At the ωB97X-D3(BJ) level, gaseous GeCl(OH)⁻ (doublet, anion of: chloro(hydroxo)germanium) shows an ω_1 (harmonic, 6 modes in ascending order) of 149 cm⁻¹, an ω_2 (harmonic, 6 modes in ascending order) of 191 cm⁻¹, an ω_3 (harmonic, 6 modes in ascending order) of 267 cm⁻¹, an ω_4 (harmonic, 6 modes in ascending order) of 576 cm⁻¹, an ω_5 (harmonic, 6 modes in ascending order) of 849 cm⁻¹ and an ω_6 (harmonic, 6 modes in ascending order) of 3880 cm⁻¹.

At the r²SCAN+rVV10 level, a gain peak (mostly the twist of CH2 bonded to C and Si) in the infrared difference spectrum (after less before, reacting groups only, field normal to the surface, 20 cm-1 line width) of the step Si-H* + Si(nPr)(OMe)3 → Si-Si(nPr)(OMe)2* + MeOH on dimerized Si(100) slab (2×1 reconstruction, one terminal H per dimer atom) (simulation cell of 1.2 nm²) (remark: the product may have lower forms) shows a band position (harmonic approximation) of 993 cm⁻¹.

According to rev-vdW-DF2, the band of the bend of OH bonded to Si (mixed with the Si-O stretch of OH bonded to Si; motion of the slab's own bonds; the 4th highest in wavenumber of 4 such; one mode per cell) at the reacting site before the step O-H* + Hf(NEtMe)4 → O-Hf(NEtMe)3* + HNEtMe on amorphous SiO2 with 4.1 OH per nm² (1.5 nm² cell) (remark: such values missed their lab check in r2SCAN+rVV10; one small patch, and a learned potential made the glass; less sure, as it couples to atoms that were held) has a band position (harmonic approximation) of 818 cm⁻¹.

According to ωB97X-D3(BJ), gaseous HfBr2⁺ (doublet, cation of: hafnium dibromide) has an ω_1 (harmonic, 3 modes in ascending order) of 66 cm⁻¹, an ω_2 (harmonic, 3 modes in ascending order) of 306 cm⁻¹ and an ω_3 (harmonic, 3 modes in ascending order) of 322 cm⁻¹.

At the r²SCAN+rVV10 level, the band of the in-plane vibration of H bonded to three Ru (the higher in wavenumber of 2 such; one mode per cell) at the reacting site after the step NH3 → NH2* + H* (NH3 dissociates at a bond to H) on bare ruthenium (0001) substrate (simulation cell of 1.0 nm²) (remark: such values missed their lab check in r2SCAN+rVV10; the product may have lower forms) shows a band position (harmonic approximation) of 858 cm⁻¹ and a vibrational wavenumber in the harmonic approximation with hydrogen exchanged for deuterium of 609 cm⁻¹.

At the ωB97X-D3(BJ) level, gaseous RuF2Cl⁺ (quintet, cation of: chlorodifluororuthenium) (remark: a ground state's spin is unsure) shows an ω_1 (harmonic, 6 modes in ascending order) of 133 cm⁻¹, an ω_2 (harmonic, 6 modes in ascending order) of 168 cm⁻¹, an ω_3 (harmonic, 6 modes in ascending order) of 200 cm⁻¹, an ω_4 (harmonic, 6 modes in ascending order) of 496 cm⁻¹, an ω_5 (harmonic, 6 modes in ascending order) of 730 cm⁻¹ and an ω_6 (harmonic, 6 modes in ascending order) of 786 cm⁻¹.

According to PBEsol at r²SCAN's lattice, Mg on Si's site next to interstitial C in 4H-SiC [P63mc] (4H polytype, charge 0, C1 symmetry, local vibrational mode: the 2nd highest of 2, an asymmetric Si-C-Si stretch, in a phonon gap) (remark: its lab check passed, but had no case like this; the structure may be metastable in r2SCAN) has a harmonic wavenumber ν̃ of 697 cm⁻¹.

According to r²SCAN, the (Si(Hf) + C(O)) complex in ordered Hf0.5Zr0.5O2 [No. 7] (polar orthorhombic phase, Hf and Zr in alternate (001) planes, charge +4, at a 4-fold site of O, C1 symmetry, local vibrational mode: the 4th highest of 5) (remark: its lab check passed, but had no case like this) has a harmonic wavenumber ν̃ of 879 cm⁻¹, an ω_harm (¹²C → ¹³C at the defect's C) of 876 cm⁻¹ and a harmonic frequency with the defect's ²⁸Si replaced by ³⁰Si of 872 cm⁻¹.

At the RPBE at r²SCAN's lattice level, the (H(i) + Cl(O)) complex in corundum (Al2O3) (charge 0, C1 symmetry, local vibrational mode: the 2nd highest of 3, a bend or wag of H across its bonds to Al and Al) shows a harmonic frequency calculated in the 80-atom host supercell with one k-point of 1296 cm⁻¹.

According to r²SCAN+rVV10, a loss peak (mostly the bend of OH bonded to two Hf) in the infrared difference spectrum (after less before, reacting groups only, field normal to the surface, 20 cm-1 line width) of the step O-H* + HfI4 → O-HfI3* + HI on hydroxylated (-111) surface of monoclinic HfO2 with 2.3 terminal OH/nm² and 2.3 bridging OH/nm² (simulation cell of 1.3 nm²) (remark: such values missed their lab check in r2SCAN+rVV10; the product may have lower forms) has a band position (harmonic approximation) of 1087 cm⁻¹.

At the ωB97X-D3(BJ) level, gaseous RuOBr2⁻ (doublet, anion of: dibromooxoruthenium) shows an ω_1 (harmonic, 6 modes in ascending order) of 62 cm⁻¹, an ω_2 (harmonic, 6 modes in ascending order) of 94 cm⁻¹, an ω_3 (harmonic, 6 modes in ascending order) of 167 cm⁻¹, an ω_4 (harmonic, 6 modes in ascending order) of 222 cm⁻¹, an ω_5 (harmonic, 6 modes in ascending order) of 294 cm⁻¹ and an ω_6 (harmonic, 6 modes in ascending order) of 1062 cm⁻¹.

According to ωB97X-D3(BJ), gaseous SeO2Br⁺ (singlet, rearranged, cation of: bromodioxoselenium) has an ω_1 (harmonic, 6 modes in ascending order) of 137 cm⁻¹, an ω_2 (harmonic, 6 modes in ascending order) of 201 cm⁻¹, an ω_3 (harmonic, 6 modes in ascending order) of 340 cm⁻¹, an ω_4 (harmonic, 6 modes in ascending order) of 581 cm⁻¹, an ω_5 (harmonic, 6 modes in ascending order) of 847 cm⁻¹ and an ω_6 (harmonic, 6 modes in ascending order) of 1138 cm⁻¹.